First-principles data

Task: estimate the DFT-r2SCAN result for FeRuSr$_2$O$_6$ (C2/m) (+1% uniaxial strain along [100]).
Answer: maximum local spin moment 3.994 Bohr magnetons, elastic strain energy 0.877 meV atom⁻¹ and uniaxial stress (tension positive) 2.340 GPa